r2SCAN meta-GGA gives orthorhombic Zr-Ru-Zn compound Zr6Ru5Zn (Immm, No. 71) a mean Bader basin volume (Zr) of 13.5 Å³, a mean Bader basin volume (Ru) of 22.4 Å³ and a mean Bader basin volume (Zn) of 17.1 Å³.
r2SCAN meta-GGA predicts that BaMg2Ir (Cmcm) has a mean Bader basin volume (Ba) of 30.6 Å³, a mean Bader basin volume (Mg) of 12.4 Å³ and a mean Bader basin volume (Ir) of 48.8 Å³.
r2SCAN meta-GGA gives cubic Zn-Al compound ZnAl3 (Pm-3m, No. 221) a mean Bader basin volume (Zn) of 17.3 Å³ and a mean Bader basin volume (Al) of 15.1 Å³.
r2SCAN meta-GGA predicts that hexagonal Y-Mg-Ni-Pt compound Y3Mg3NiPt2 (P-62m, No. 189) has a mean Bader basin volume (Y) of 16.5 Å³, a mean Bader basin volume (Mg) of 7.7 Å³, a mean Bader basin volume (Ni) of 39.4 Å³ and a mean Bader basin volume (Pt) of 37.8 Å³.
r2SCAN meta-GGA predicts that Ta2Co2InSb (I-42d) has a mean Bader basin volume (Ta) of 16.0 Å³, a mean Bader basin volume (Co) of 15.2 Å³, a mean Bader basin volume (In) of 19.3 Å³ and a mean Bader basin volume (Sb) of 21.8 Å³.
r2SCAN meta-GGA predicts that SrRhCu2 (R3m) has a mean Bader basin volume (Sr) of 20.7 Å³, a mean Bader basin volume (Rh) of 24.4 Å³ and a mean Bader basin volume (Cu) of 18.0 Å³.
r2SCAN+rVV10 gives Tl2AgCrS4 (C2/c) a mean Bader basin volume (Tl) of 28.6 Å³, a mean Bader basin volume (Ag) of 20.5 Å³, a mean Bader basin volume (Cr) of 9.6 Å³ and a mean Bader basin volume (S) of 27.2 Å³.
r2SCAN meta-GGA predicts that MgScGaS4 (Imma) has a mean Bader basin volume (Mg) of 5.5 Å³, a mean Bader basin volume (Sc) of 9.9 Å³, a mean Bader basin volume (Ga) of 12.9 Å³ and a mean Bader basin volume (S) of 28.2 Å³.
r2SCAN meta-GGA gives Cu7Zn3 (C2/m) a mean Bader basin volume (Cu) of 12.1 Å³ and a mean Bader basin volume (Zn) of 11.9 Å³.
r2SCAN+rVV10 gives monoclinic sodium indium iodide NaIn3I8 (C2/m, No. 12) a mean Bader basin volume (Na) of 10.1 Å³, a mean Bader basin volume (In) of 25.9 Å³ and a mean Bader basin volume (I) of 53.1 Å³.
r2SCAN meta-GGA predicts that Mg2RhIrO8 (Cmmm) has a mean Bader basin volume (Mg) of 4.6 Å³, a mean Bader basin volume (Rh) of 10.3 Å³, a mean Bader basin volume (Ir) of 10.4 Å³ and a mean Bader basin volume (O) of 12.4 Å³.
r2SCAN meta-GGA predicts that monoclinic Zn-In-Ga compound Zn4In2Ga5 (C2/m, No. 12) has a mean Bader basin volume (Zn) of 16.2 Å³, a mean Bader basin volume (In) of 23.6 Å³ and a mean Bader basin volume (Ga) of 19.3 Å³.
r2SCAN+rVV10 gives monoclinic C6H6LiNO4 (P21/c, No. 14) a mean Bader basin volume (Li) of 3.0 Å³, a mean Bader basin volume (C) of 9.2 Å³, a mean Bader basin volume (O) of 17.8 Å³, a mean Bader basin volume (N) of 9.6 Å³ and a mean Bader basin volume (H) of 4.5 Å³.
r2SCAN meta-GGA predicts that orthorhombic V-Fe-Ga compound V5Fe6Ga (Immm, No. 71) has a mean Bader basin volume (V) of 10.5 Å³, a mean Bader basin volume (Fe) of 14.1 Å³ and a mean Bader basin volume (Ga) of 14.4 Å³.
r2SCAN meta-GGA predicts that monoclinic tantalum niobium carbide TaNb2C3 (C2/m, No. 12) has a mean Bader basin volume (Ta) of 10.7 Å³, a mean Bader basin volume (Nb) of 10.8 Å³ and a mean Bader basin volume (C) of 11.6 Å³.
r2SCAN+U predicts that Cs2Zn3NpF12 (R-3m) has a mean Bader basin volume (Cs) of 38.0 Å³, a mean Bader basin volume (Zn) of 8.6 Å³, a mean Bader basin volume (Np) of 16.8 Å³ and a mean Bader basin volume (F) of 15.6 Å³.
r2SCAN meta-GGA gives tetragonal Fe-Co-Al compound FeCoAl2 (P4/mmm, No. 123) a mean Bader basin volume (Fe) of 18.1 Å³, a mean Bader basin volume (Co) of 17.7 Å³ and a mean Bader basin volume (Al) of 5.6 Å³.
r2SCAN+rVV10 predicts that Cs3InAs2 (Ibam) has a mean Bader basin volume (Cs) of 40.9 Å³, a mean Bader basin volume (In) of 22.5 Å³ and a mean Bader basin volume (As) of 43.9 Å³.
r2SCAN meta-GGA predicts that Ca5LaMg6 (Immm) has a mean Bader basin volume (Ca) of 18.3 Å³, a mean Bader basin volume (La) of 35.3 Å³ and a mean Bader basin volume (Mg) of 41.8 Å³.
r2SCAN+rVV10 gives hexagonal potassium tin arsenide KSnAs (P63mc, No. 186) a mean Bader basin volume (K) of 22.9 Å³, a mean Bader basin volume (Sn) of 35.5 Å³ and a mean Bader basin volume (As) of 34.6 Å³.
r2SCAN meta-GGA gives Rh2CrAl (Fm-3m) a mean Bader basin volume (Rh) of 19.3 Å³, a mean Bader basin volume (Cr) of 9.8 Å³ and a mean Bader basin volume (Al) of 5.8 Å³.
r2SCAN meta-GGA gives hexagonal Ti-Mn-Sn compound TiMnSn (P63/mmc, No. 194) a mean Bader basin volume (Ti) of 12.7 Å³, a mean Bader basin volume (Mn) of 15.4 Å³ and a mean Bader basin volume (Sn) of 24.8 Å³.
r2SCAN meta-GGA predicts that Li4TiIrO6 (C2) has a mean Bader basin volume (Li) of 2.9 Å³, a mean Bader basin volume (Ti) of 6.8 Å³, a mean Bader basin volume (Ir) of 12.0 Å³ and a mean Bader basin volume (O) of 12.7 Å³.
r2SCAN meta-GGA gives Y2Ru2Ir3B4 (Fmmm) a mean Bader basin volume (Y) of 14.3 Å³, a mean Bader basin volume (Ru) of 15.8 Å³, a mean Bader basin volume (Ir) of 19.4 Å³ and a mean Bader basin volume (B) of 8.1 Å³.
r2SCAN+rVV10 predicts that monoclinic AgIBr4 (C2/c, No. 15) has a mean Bader basin volume (Ag) of 21.0 Å³, a mean Bader basin volume (I) of 31.4 Å³ and a mean Bader basin volume (Br) of 35.0 Å³.
r2SCAN+rVV10 predicts that Sb4Te2Se (R-3m) has a mean Bader basin volume (Sb) of 28.3 Å³, a mean Bader basin volume (Te) of 38.0 Å³ and a mean Bader basin volume (Se) of 28.0 Å³.
r2SCAN meta-GGA gives zinc blende BePo a mean Bader basin volume (Be) of 3.8 Å³ and a mean Bader basin volume (Po) of 46.8 Å³.
r2SCAN meta-GGA gives tetragonal Ca2Ni4AsP3 (P-4m2, No. 115) a mean Bader basin volume (Ca) of 12.2 Å³, a mean Bader basin volume (Ni) of 12.7 Å³, a mean Bader basin volume (As) of 17.3 Å³ and a mean Bader basin volume (P) of 18.3 Å³.
r2SCAN meta-GGA predicts that tetragonal calcium silver phosphide Ca2Ag6P5 (I4/mmm, No. 139) has a mean Bader basin volume (Ca) of 14.1 Å³, a mean Bader basin volume (Ag) of 18.8 Å³ and a mean Bader basin volume (P) of 21.1 Å³.
r2SCAN+rVV10 gives Rb2B2S7 (C2/c) a mean Bader basin volume (Rb) of 27.7 Å³, a mean Bader basin volume (B) of 3.5 Å³ and a mean Bader basin volume (S) of 28.4 Å³.
r2SCAN meta-GGA predicts that Ca2ZnAl2 (C2/m) has a mean Bader basin volume (Ca) of 15.7 Å³, a mean Bader basin volume (Zn) of 28.0 Å³ and a mean Bader basin volume (Al) of 30.6 Å³.
r2SCAN meta-GGA predicts that hexagonal Pt-Ag compound PtAg (P-6m2, No. 187) has a mean Bader basin volume (Pt) of 17.4 Å³ and a mean Bader basin volume (Ag) of 14.7 Å³.